First-principles data

| Compound | Method | Density of states N(E) averaged over approximately EF ± 0.2 eV [states/eV per atom] |
|---|---|---|
| delafossite PdCoO2 | DFT (PBEsol) | 0.170 |